DFT results

Formula, Space group, Functional, Shear elastic modulus [GPa], Modulus of elasticity in tension [GPa]
orthorhombic Li2MnN2, "Ibam, #72", r2SCAN, 51, 130
monoclinic Cr3Mo2O12, "Cm, #8", r2SCAN+U, 60, 155
rhombohedral CdAlSbSe, "R3m, #160", r2SCAN+rVV10, 23, 61
tetragonal VTcO4, "I4_1md, #109", r2SCAN+U, 114, 298
tetragonal Sc5Ni2Sb, "I4/mcm, #140", PBEsol, 24, 65
tetragonal KHf10Ta20Te10, "I4/m, #87", r2SCAN, 23, 55
rhombohedral LiZnTiRuO6, "R3, #146", r2SCAN+U, 89, 228
V3As2O9, P4bm, r2SCAN+U, 32, 77
Mg2CoO4, Cmmm, r2SCAN+U, 95, 231
NiZnP2, P-3m1, r2SCAN, 39.5, 107
orthorhombic Nb8Fe7IrSb8, "Imm2, #44", r2SCAN, 67, 175
La3Re3O11, Pn-3, PBEsol, 88, 228
rhombohedral CrMoN2, "R3m, #160", r2SCAN, 161.8, 408
rhombohedral Ni4Fe2O11, "R3m, #160", r2SCAN+U, 59, 156
tetragonal CaBeO2, "I-42d, #122", r2SCAN, 57, 149
Fe2Co4AlGe, Amm2, r2SCAN, 113, 286
rhombohedral SrSi8, "R-3m, #166", r2SCAN, 59.9, 144
Mo2Re2H3, P-3m1, r2SCAN, 194, 484
CrNb5WO4, P4/mmm, r2SCAN, 115, 295
orthorhombic TmVO3, "Pnma, #62", r2SCAN+U, 91, 238
lautite (CuAsS), -, r2SCAN, 34, 90
tetragonal SrCaFe3RuSi4, "P4/nmm, #129", PBEsol, 69, 167
triclinic Bi2MnFeO6, "P1, #1", r2SCAN, 47, 124
tetragonal Cs2BaU2O7, "I4/mmm, #139", r2SCAN+U, 34, 88
HfTe, I41md, r2SCAN, 56, 144
orthorhombic K3InAs2, "Ibam, #72", r2SCAN+rVV10, 10, 25
orthorhombic LiCr4GaC2, "Pmma, #51", r2SCAN, 93, 218
Mg2Fe3SbO9, P63/mcm, r2SCAN+U, 77, 200
tetragonal ordered Mg0.5Zn2.5Ir, "I4mm, #107", r2SCAN, 57, 152
rhombohedral Cs8AuTl6In5, "R-3c, #167", r2SCAN+rVV10, 8, 20
tetragonal MnAl2Si, "P4_2/mnm, #136", r2SCAN, 90, 219
tetragonal Cu2Mn4WTe8, "P-42m, #111", r2SCAN+rVV10, 15, 36